GGA-PBEsol run on YPtGe2 [Immm], r2SCAN structure, axes a < b < c finished: ⟨vF⟩ = 5.66 ×10⁵ m/s